H_{i} in rock-salt MgO (charge -1, no free-carrier scattering, 1e20 defects/cm³) was studied in r2SCAN + T-matrix and Boltzmann transport (remark: this method missed its lab check on dopants that give free carriers; the defect's scattering is probably a little low), where its lattice thermal conductivity at 300 K (free paths limited by boundaries to 20 nm) equals 16.0 W/(m K), its lattice thermal conductivity at 300 K (free paths limited by boundaries to 100 nm) equals 24.5 W/(m K) and its lattice thermal conductivity at 300 K (free paths limited by boundaries to 1000 nm) equals 32.6 W/(m K). In_{Ge} in diamond-cubic Ge (Fd-3m) (charge -1, no free-carrier scattering, 1e20 defects/cm³) was studied in PBEsol (partly with r2SCAN force constants) + T-matrix and Boltzmann transport (remark: the same calculation in r2SCAN missed its lab check on dopants that give free carriers; the host's gap nearly or wholly closes in this functional), where its lattice thermal conductivity at 300 K (with only the defect's mass change) equals 45.3 W/(m K) and its lattice thermal conductivity at 300 K (with only the defect's force-constant change) equals 40.3 W/(m K).